Calculated properties

r²SCAN predicts that an O atom (bonded to 3 In and 1 Ga; 3.47 Å from the defect) at an O vacancy holding two H (charge +2; as one H on metal and a hydroxyl; the missing O was bonded to 2 In, 1 Ga and 1 Zn; nearest metals In at 2.0 Å, Zn at 2.1 Å, Ga at 2.3 Å, In at 2.8 Å and Zn at 3.2 Å) in amorphous InGaZnO₄ (remark: not checked against measurements; a learned potential made the glass; without the cell's charged background, about 0.2 eV higher per unit of positive charge; with the core hole its sign may differ) has an initial-state oxygen 1s core-electron binding energy minus its mean value in the film without defects of -0.04 eV and an initial-state O 1s core-level shift (CLS) from the same atom's binding energy in the pristine structure of 0.10 eV.